Ta2V2CrMn (P4mm, #99) was studied in PET-OMat-S (machine-learned potential), where its enthalpy of mixing ΔH_mix from the P4/mmm end members V4CrMn and Ta4CrMn equals 29.86 meV atom⁻¹.